{"compound": "Ta3WV4Ge4", "space_group": "I4mm", "method": "MACE-MPA-0 (machine-learned potential)", "highest phonon frequency at q = 0 for the cell used in the calculation [cm-1]": 280.7}
{"compound": "Cd3PClI2", "space_group": "Pm", "method": "GGA-PBEsol", "remark": "doubtful", "mean electronic dielectric constant ε_∞": 5.335, "n_avg (long-wavelength limit, mean over directions)": 2.310}
{"compound": "rhombohedral CaGeTe2", "space_group": "R-3m", "system": "at 3 GPa", "method": "r2SCAN meta-GGA", "volumetric strain [%]": -5.743}
{"compound": "tetragonal Al4Ir5Hf", "space_group": "P4/mmm", "method": "HISS", "atomic volume [Å³/atom]": 13.9}
{"compound": "MgSnF6", "space_group": "Fm-3m", "system": "at 8 GPa", "method": "GGA-PBEsol", "remark": "without LO-TO splitting", "highest phonon wavenumber at q = 0 (without LO–TO splitting) [cm-1]": 719}
{"compound": "monoclinic Pb6S3Se2Te", "space_group": "C2/m", "method": "GGA-PBEsol", "calculated smallest direct gap [eV]": 0.225}
{"compound": "hexagonal NbSc2B6", "space_group": "P6/mmm", "method": "GGA-PBEsol", "atomic volume [Å³/atom]": 9.4}
{"compound": "ScGe2GaSeS4", "space_group": "Cm", "method": "r2SCAN meta-GGA", "E_form [eV atom⁻¹]": -0.77}
{"compound": "tetragonal Al2PtRu", "space_group": "P4/mmm", "method": "MACE-MPA-0 (machine-learned potential)", "Voigt–Reuss–Hill shear modulus [GPa]": 103.2, "VRH Young's modulus [GPa]": 267.9, "Poisson's ratio (Voigt–Reuss–Hill average)": 0.297, "polycrystalline longitudinal sound velocity [km/s]": 5.849, "polycrystalline transverse sound velocity [km/s]": 3.141, "Debye temperature derived from elastic moduli [K]": 434.4}
{"compound": "BaVAsO6", "space_group": "P312", "method": "PBEsol+U", "calculated electronic band gap [eV]": 1.85}
{"compound": "hexagonal Au3CuBa4", "space_group": "P-6m2", "method": "GGA-PBEsol", "atomic volume [Å³/atom]": 37.8}
{"compound": "trigonal Ni2ScCaAs2", "space_group": "P-3m1", "system": "on the lattice of CaYNi2As2", "method": "MS2", "density of states within about 0.2 eV of the Fermi energy [states/eV per atom]": 0.512}